r2SCAN ΔSCF on r2SCAN+rVV10 geometries run on amorphous Al2O3 with 7.2 F per nm², surface Al atom (bonded to F and 3 O; 1.6 Å below the adsorbate-free surface's top heavy atom) beside intact adsorbed EtSH, coverage 0.90 per nm² (remark: its lab check passed, but had no case like this; one small patch, and a learned potential made the glass; the surface is metastable, as it has a lower form; a bond of the surface opens) finished: EB(Al 2p3/2) − EB(substrate Al 2p3/2) = -0.10 eV, initial-state part of BE(Al 2p3/2) − BE(substrate Al 2p3/2) = -0.53 eV, Al 2p3/2 XPS shift due to final-state effects, measured from the substrate's own peak = 0.43 eV
PBEsol ΔSCF on r2SCAN+rVV10 geometries run on bare, unpassivated (110) RuAl, surface Al atom (bonded to 6 Ru and 4 Al, and to Cl and Nb of the adsorbate; level with the adsorbate-free surface's top heavy atom) beside reacted NbCl5 (split into Cl3Nb (on Al and Ru) and 2 × Cl (on Al and Ru)), coverage 1.00 × 10¹⁴ cm⁻² (remark: its lab check passed, but had no case like this; other products may be lower) finished: EB(Al 2p3/2) − EB(substrate Al 2p3/2) = 0.80 eV